Calculated properties

anatase TiO2 with 3 Ga for Ti and 1 interstitial Ga in 12 formula units, lowest arrangement found, stress-free, space group P1
functional: r2SCAN+rVV10
remark: not checked against measurements
shortest lattice constant: 3.815 Å
middle lattice constant: 3.835 Å
longest lattice constant: 9.452 Å
volume per formula unit: 34.57 Å³
largest displacement from an ideal site: 0.51 Å

4H hexagonal DyAlO3, stress-free, space group P31c
functional: r2SCAN+rVV10
remark: not checked against measurements; the 4H hexagonal cell's phonons weren't tested
shortest lattice constant: 5.258 Å
middle lattice constant: 5.258 Å
longest lattice constant: 8.945 Å
volume per formula unit: 53.54 Å³
largest displacement from an ideal site: 0.67 Å

8-formula-unit anatase TiO₂ cell containing 2 Er_Ti and 1 oxygen vacancy (V_O), lowest arrangement found, stress-free, space group P1
functional: r2SCAN+rVV10
remark: not checked against measurements; the anatase cell is probably only metastable; the anatase cell is partly reconstructed
shortest lattice constant: 3.561 Å
middle lattice constant: 3.740 Å
longest lattice constant: 10.590 Å
volume per formula unit: 35.11 Å³
largest displacement from an ideal site: 1.57 Å

baddeleyite-type TiO2 with 6 Hf for Ti in 8 formula units, one quasi-random cell, stress-free, space group P1
functional: r2SCAN+rVV10
remark: not checked against measurements; the baddeleyite-type cell's phonons weren't tested
shortest lattice constant: 5.019 Å
middle lattice constant: 5.114 Å
longest lattice constant: 5.193 Å
volume per formula unit: 32.88 Å³
largest displacement from an ideal site: 0.16 Å

Ge-substituted anatase TiO₂ (6 Ge on Ti sites per 8 formula units), one quasi-random cell, stress-free, space group C2/m
functional: r2SCAN+rVV10
remark: not checked against measurements
shortest lattice constant: 3.712 Å
middle lattice constant: 3.720 Å
longest lattice constant: 9.213 Å
volume per formula unit: 31.80 Å³
largest displacement from an ideal site: 0.07 Å

wurtzite BaO, stress-free, space group P63/mmc
functional: r2SCAN+rVV10
remark: not checked against measurements; the wurtzite cell's phonons weren't tested
shortest lattice constant: 4.521 Å
middle lattice constant: 4.522 Å
longest lattice constant: 5.555 Å
volume per formula unit: 49.18 Å³
largest displacement from an ideal site: 0.64 Å

hexagonal LaInO₃ with 4H stacking, stress-free, space group P31c
functional: r2SCAN+rVV10
remark: not checked against measurements; the 4H hexagonal cell is probably only metastable; the 4H hexagonal cell's phonons weren't tested
shortest lattice constant: 5.814 Å
middle lattice constant: 5.814 Å
longest lattice constant: 10.299 Å
volume per formula unit: 75.38 Å³
largest displacement from an ideal site: 1.00 Å

Al-substituted TiO₂ in the brookite phase (2 Al replacing Ti, 1 O vacancy, 8-f.u. cell), lowest arrangement found, stress-free, space group P1
functional: r2SCAN+rVV10
remark: not checked against measurements; a lower form of the brookite cell exists; the brookite cell's phonons weren't tested
shortest lattice constant: 5.082 Å
middle lattice constant: 5.430 Å
longest lattice constant: 9.131 Å
volume per formula unit: 31.48 Å³
largest displacement from an ideal site: 0.38 Å